| crystal | functional | remark | ΔE(Co_Nb–V_Nb) vs. the lowest-energy Co configuration there [eV] |
|---|---|---|---|
| Co diffusion along the Σ5 (310)[001] symmetric tilt grain boundary in bcc Nb | RPBE | the same calculation in r2SCAN missed its lab check | 0.65 |